1. chlorinated α-Al2O3(0001) (5.1 terminal Cl/nm², 5.1 bridging OH/nm²), C atom (in C9H24HfN3; bonded to 3 H and C; one of 3 alike) of the adsorbed product of the step O-H* + Hf(NEtMe)4 → O-Hf(NEtMe)3* + HNEtMe, coverage 0.73 per nm²: PBEsol ΔSCF on r²SCAN+rVV10 geometries (remark: its lab check passed, but had no case like this; the product may have lower forms) core-level C 1s binding energy (from the vacuum level of the adsorbate-free surface, calibrated to one measured line) 291.12 eV
2. bare β-Si3N4(0001), C atom (bonded to 3 H and N; C-N 1.47 Å; one of 9 alike) of intact adsorbed Ta(NMe2)5, coverage 0.67 per nm²: PBEsol ΔSCF on r²SCAN+rVV10 geometries (remark: its lab check passed, but had no case like this; the surface is metastable, as it has a lower form; at best metastable, as a reacted form is lower) core-level C 1s binding energy (from the vacuum level of the adsorbate-free surface, calibrated to one measured line) 291.61 eV
3. hydroxylated monoclinic HfO2(-111) slab carrying 2.3 terminal OH groups, 2.3 bridging OH groups and 2.3 H2O molecules per square nanometer of surface, C atom (bonded to 3 H and N; one of 4 alike) of intact adsorbed Hf(NEtMe)4, coverage 0.76 per nm²: r²SCAN ΔSCF on r²SCAN+rVV10 geometries (remark: its lab check passed, but had no case like this; at best metastable, as a reacted form is lower; a bond of the surface opens) core-level C 1s binding energy (from the vacuum level of the adsorbate-free surface, calibrated to one measured line) 289.94 eV
4. bare (0001)-oriented ruthenium surface, C atom (bonded to N and 3 C; C-N 1.47 Å, C-C 1.53 Å) of intact adsorbed Mo(NtBu)2(NMe2)2, coverage 0.63 per nm²: RPBE ΔSCF on r²SCAN+rVV10 geometries (remark: its lab check passed, but had no case like this; partly dissociated, with a bond stretched by over 18%) core-level C 1s binding energy (from the Fermi level, calibrated to one measured line) 285.99 eV
5. Cl/Si(100)-(2×1) (1 ML, one Cl per dimer atom), C atom (in CH3; bonded to 3 H, and to Si of the surface) of reacted AlMeCl2 (split into AlCl3 (with Cl from the slab, with no bond to the surface) and CH3 (on Si)), coverage 0.85 per nm²: r²SCAN ΔSCF on r²SCAN+rVV10 geometries (remark: its lab check passed, but had no case like this; other products may be lower) core-level C 1s binding energy (from the vacuum level of the adsorbate-free surface, calibrated to one measured line) 289.64 eV
6. bare, unpassivated (10-10) AlN, C atom (bonded to 2 F, and to N and Al of the surface) of intact adsorbed CF2, coverage 1.08 per nm²: PBEsol ΔSCF on r²SCAN+rVV10 geometries (remark: its lab check passed, but had no case like this; at best metastable, as a reacted form is lower) core-level C 1s binding energy (from the vacuum level of the adsorbate-free surface, calibrated to one measured line) 293.21 eV
7. bare (111)-oriented platinum surface, C atom (in C5O5W; bonded to O and W; C-O 1.14 Å, C-W 2.05 Å) of the adsorbed product of the step W(CO)6 → W(CO)5* + CO*, coverage 0.94 per nm²: r²SCAN ΔSCF on r²SCAN+rVV10 geometries (remark: its lab check passed, but had no case like this; the program warned about the relaxation's electronic state; the product may have lower forms) core-level C 1s binding energy (from the Fermi level, calibrated to one measured line) 285.62 eV
8. α-quartz SiO2(0001) with 9.7 F per nm², C atom (bonded to 3 H and O) of intact adsorbed MeOH, coverage 0.70 per nm²: HSE06 ΔSCF on r²SCAN+rVV10 geometries (remark: its lab check passed, but had no case like this) core-level C 1s binding energy (from the vacuum level of the adsorbate-free surface, calibrated to one measured line) 293.16 eV
9. bare TiSi2 (001) substrate (C54 phase), C atom (bonded to 2 H and O, and to Si of the surface) of intact adsorbed HCHO, coverage 0.64 per nm²: RPBE ΔSCF on r²SCAN+rVV10 geometries (remark: its lab check passed, but had no case like this; the thin slab distorts; the surface is metastable, as it has a lower form) core-level C 1s binding energy (from the Fermi level, calibrated to one measured line) 285.57 eV
10. bare (111)-oriented copper surface, C atom (in C5H5Co; bonded to H, 2 C and Co; one of 5 alike) of the adsorbed product of the step Co(C5H5)(CO)* → Co(C5H5)* + CO* (earlier: CoCp(CO)2 dissociates at its bond to CO), coverage 1.14 per nm²: RPBE ΔSCF on r²SCAN+rVV10 geometries (remark: its lab check passed, but had no case like this; may be in another magnetic state; the product may have lower forms) core-level C 1s binding energy (from the Fermi level, calibrated to one measured line) 283.96 eV
11. bare (0001)-oriented cobalt surface, C atom (in CH2O; bonded to 2 H and O, and to Co of the surface) of the adsorbed product of the step OMe* → H2C=O* + H* (earlier: OMe is adsorbed alone), coverage 1.19 per nm²: RPBE ΔSCF on r²SCAN+rVV10 geometries (remark: the product may have lower forms) core-level C 1s binding energy (from the Fermi level, calibrated to one measured line) 284.59 eV
12. bare Mo(110), C atom (bonded to 2 H, N and C; one of 4 alike) of intact adsorbed Hf(NEtMe)4, coverage 0.65 per nm²: r²SCAN ΔSCF on r²SCAN+rVV10 geometries (remark: its lab check passed, but had no case like this) core-level C 1s binding energy (from the Fermi level, calibrated to one measured line) 285.62 eV
13. clean m-ZrO2(-111), C atom (bonded to 2 H, O and C; one of 4 alike) of intact adsorbed Si(OEt)4, coverage 0.75 per nm²: PBEsol ΔSCF on r²SCAN+rVV10 geometries (remark: its lab check passed, but had no case like this) core-level C 1s binding energy (from the vacuum level of the adsorbate-free surface, calibrated to one measured line) 291.62 eV
14. Ge(100)-(2×1), with one OH and one H on each dimer, and every OH on the same side of the row, C atom (in C2H6Al; bonded to 3 H and Al; one of 2 alike) of the adsorbed product of the step O-H* + AlMe3 → O-AlMe2* + CH4, coverage 0.78 per nm²: PBEsol ΔSCF on r²SCAN+rVV10 geometries (remark: its lab check passed, but had no case like this; the product may have lower forms) core-level C 1s binding energy (from the vacuum level of the adsorbate-free surface, calibrated to one measured line) 287.84 eV